DFT results

compound  case  functional  remark  closest bonding distance of adsorbate Hf to surface O [Å]  closest bonding distance of adsorbate N to surface Zn [Å]  largest Hf-N bond length change upon adsorption [Å]  largest C-N bond length change upon adsorption [Å]  largest C-H bond length change upon adsorption [Å]
Hf(NEtMe)4 adsorbed on hydroxylated wurtzite ZnO(0001), with 5.6 bridging OH per nm²  associative (non-dissociative) adsorption at 0.69 nm⁻²  r2SCAN+rVV10  the slab has an unscreened polarization field; a bond of the surface opens  2.20  2.04  0.332  0.020  0.018